Calculated properties

Task: estimate the GGA-PBEsol result for Sr3RuO6 (space group R-3).
Answer: formation energy -2.21 eV per atom

Q: What does r²SCAN give for Lu3CuO6 (space group P-1) ([010] axis strained uniaxially by -1.5%)?
A: The longest distance from Cu to its first shell of neighbours is 1.865 Å and the mean transverse strain is 0.445 %.